Calculated properties

InGaZnO4 in the amorphous phase, O atom (bonded to 2 In and 1 Ga; 2.61 Å from the defect) at interstitial H (charge -1; as H on metal; nearest metals Ga at 1.6 Å, In at 2.1 Å, In at 2.7 Å, Zn at 3.3 Å and In at 3.4 Å) by HSE06 on r2SCAN geometries (remark: such values missed their lab check; a learned potential made the glass; usually not the lowest form at this charge) → ¹⁷O C_Q 4.32 MHz